DFT results

* Au7Ga (space group Fm-3m): r2SCAN density of states at the Fermi energy 0.31 per eV per atom
* yttrium nickel phosphide Y2NiP2 (space group P63/mmc, No. 194): r2SCAN density of states at the Fermi energy 0.31 per eV per atom